Computed values

At the DFT (r2SCAN) level, Zr₈SiCN₆ [C2/m] shows a mean C–neighbor distance (6 nearest neighbors) of 2.342 Å and a mean Si–neighbor distance (6 nearest neighbors) of 2.491 Å.